Computed values

We ran rev-vdW-DF2 on CH₂C(O)CH₂O on the (111) surface of copper and found that its shortest bond from adsorbate C to surface Cu is 2.22 Å, its shortest bond from adsorbate O to surface Cu is 1.99 Å, its longest C-H bond length within the adsorbate is 1.10 Å, its longest C-C bond length within the adsorbate is 1.52 Å and its longest C-O bond length within the adsorbate is 1.43 Å. When Zr(NEtMe)4 adsorbed on bare Cu2O(111) (coverage 0.81 per nm², intact) is calculated with r2SCAN+rVV10 (remark: the surface is metastable, as it has a lower form), the shortest bond from adsorbate C to surface Cu is 2.44 Å, the shortest bond from adsorbate Zr to surface O is 2.22 Å, the shortest bond from adsorbate N to surface Cu is 1.93 Å, the shortest bond from adsorbate H to surface Cu is 1.69 Å, the largest change in Zr-N bond length on adsorption is 0.233 Å and the largest change in C-H bond length on adsorption is 0.076 Å. We ran rev-vdW-DF2 on CH3 adsorbed on Al-terminated θ-CuAl2(001) precovered with 21.9 Cu per nm² (1.46 nm² cell) (remark: the surface itself rearranges; the layer rearranges into a lower form than its reference; the layer has a lower arrangement that the search missed; the layer is metastable) and found that its shortest bond from adsorbate C to surface Cu is 2.13 Å and its longest C-H bond length within the adsorbate is 1.12 Å.